Calculated properties

Calculations on the dissociation of adsorbed SiH3N(CH3)2 into adsorbed SiH2N(CH3)2 and H on the O-covered, Si-terminated Mo3Si(110) surface (16.3 O nm⁻²) (1.35 nm² cell) with RPBE//rev-vdW-DF2 (remark: the surface itself rearranges; counts from the reactant's rearranged layer; the top may be too high, as its layer is in a higher form than the reactant's; the search may have missed a lower arrangement of the layer; may include a further rebuilding of the surface; any barrier to entering the layer is left out) yield a transition-state level on the energy profile, with the gas-phase reactant as zero of 0.51 eV.
With r²SCAN+rVV10//rev-vdW-DF2, we obtain for the reaction H2O* → OH* + H* on Rh(211) precovered with 1.7 (Cp) per nm² (1.78 nm² cell) (remark: the same calculation in rev-vdW-DF2 missed its lab check on clean surfaces' barriers; the search may have missed a lower arrangement of the layer; any barrier to entering the layer is left out; the slab's lower magnetic state isn't used) a transition-state level on the energy profile, with the gas-phase reactant as zero of -0.02 eV.
Calculations on SiH2I2* dissociation to SiHI2* and H* on N(CH3)2-precovered (3.7 nm⁻²), Si-terminated C54-TiSi2(111) (1.36 nm² cell) with r²SCAN+rVV10//rev-vdW-DF2 (remark: the same calculation in rev-vdW-DF2 missed its lab check on clean surfaces' barriers) yield a transition-state level on the energy profile, with the gas-phase reactant as zero of 0.66 eV.
With rev-vdW-DF2, we obtain for CH3CH2I(ads) → C2H5(ads) + I(ads) on Ru(0001) with 0.6 nm⁻² of preadsorbed para-cymene (1.59 nm² cell, cymene: p-cymene) (remark: this method missed its lab check on clean surfaces' barriers; any barrier to entering the layer is left out) a transition-state level on the energy profile, with the gas-phase reactant as zero of -0.92 eV.
With rev-vdW-DF2, we obtain for the reaction Ir(MeCp)(chd)* → Ir(cyclo[C(CH2)CHCHCHCH])(chd)* + H* on Ir(211) precovered with 7.7 CO per nm² (1.82 nm² cell, chd: 1,3-cyclohexadiene) (remark: this method missed its lab check on clean surfaces' barriers; any barrier to entering the layer is left out) a transition-state level on the energy profile, with the gas-phase reactant as zero of -1.23 eV.
Calculations on the reaction AlH3(N(CH3)3)* → AlH3* + N(CH3)3* on Al/Rh-terminated RhAl(110) precovered with 5.9 Cl per nm² (1.01 nm² cell) with RPBE//rev-vdW-DF2 (remark: the barrier may be too high, as the path starts above the reactants' lowest state; only an estimate, as no saddle converged) yield a transition-state level on the energy profile, with the gas-phase reactant as zero of -0.47 eV and a transition-state destabilisation relative to the clean surface, both energies referenced to the gas (positive = less stable) of 0.95 eV.
With r²SCAN+rVV10//rev-vdW-DF2, we obtain for the step HCl* → Cl* + H* on the Si-terminated TaSi2(10-12) surface with a Cl precoverage of 5.2 nm⁻² (1.53 nm² cell) (remark: the same calculation in rev-vdW-DF2 missed its lab check on clean surfaces' barriers; any barrier to entering the layer is left out) a transition-state level on the energy profile, with the gas-phase reactant as zero of -0.01 eV.
Calculations on the dissociation of adsorbed Al(C2H5)3 into adsorbed Al(C2H5)2 and C2H5 on Al-terminated Al3Ta(110) with 5.0 preadsorbed I atoms per nm² (1.4 nm² cell) with rev-vdW-DF2 (remark: this method missed its lab check on clean surfaces' barriers; the saddle has no imaginary mode on a rigid slab; any barrier to entering the layer is left out) yield a transition-state level on the energy profile, with the gas-phase reactant as zero of -0.57 eV.
With r²SCAN+rVV10//rev-vdW-DF2, we obtain for the reaction (CH3)3CNH2* → CH3C(CH2)(CH3)NH2* + H* on Mo(110) precovered with 10.7 O per nm² (1.12 nm² cell) (remark: the same calculation in rev-vdW-DF2 missed its lab check on clean surfaces' barriers; the layer has a lower arrangement that the search missed; the layer rearranges into a higher form than its reference, and a lower one may exist; any barrier to entering the layer is left out) a transition-state level on the energy profile, with the gas-phase reactant as zero of -0.53 eV.
With RPBE//rev-vdW-DF2, we obtain for the reaction Ni(iPr-dad)2* → Ni(iPr-dad)* + iPr-dad* on Ni/Si-terminated NiSi(111) precovered with 2.6 H per nm² (1.54 nm² cell, iPr-dad: 1,4-diisopropyl-1,4-diazabutadiene) (remark: the layer rearranges into a higher form than its reference, and a lower one may exist; any barrier to entering the layer is left out; DFT didn't follow the whole path; the saddle is mainly another motion than the bond's breaking) a transition-state level on the energy profile, with the gas-phase reactant as zero of 2.30 eV.
Calculations on the RhCl3* → RhCl2* + Cl* step on RhSi(011) with Si termination, MnP prototype, axes b < a < c, and 15.2 H per nm² preadsorbed (1.58 nm² cell) with optB88-vdW//rev-vdW-DF2 (remark: the same calculation in rev-vdW-DF2 missed its lab check on clean surfaces' barriers; the saddle has no imaginary mode on a rigid slab) yield a transition-state level on the energy profile, with the gas-phase reactant as zero of -2.78 eV and a transition-state destabilisation relative to the clean surface, both energies referenced to the gas (positive = less stable) of 1.66 eV.
With rev-vdW-DF2, we obtain for Cu(hfac)(cod)* → Cu(cyclo[CCH2CH2CHCHCH2CH2CH])(hfac)* + H* on the Al-terminated θ-CuAl2(001) surface with 3.8 CH3 nm⁻² preadsorbed (1.83 nm² cell, cod: 1,5-cyclooctadiene, hfac: hexafluoroacetylacetonate) (remark: this method missed its lab check on clean surfaces' barriers; the surface itself rearranges; the search may have missed a lower arrangement of the layer; the barrier may be too low, as DFT didn't follow the whole path) a transition-state level on the energy profile, with the gas-phase reactant as zero of -2.03 eV.
Calculations on the reaction Si3H8* → SiH3SiH2SiH2* + H* on Si-terminated NiSi2(111) precovered with 15.6 Si per nm² (1.15 nm² cell) with RPBE//rev-vdW-DF2 yield a transition-state level on the energy profile, with the gas-phase reactant as zero of 1.23 eV and a transition-state destabilisation relative to the clean surface, both energies referenced to the gas (positive = less stable) of 0.07 eV.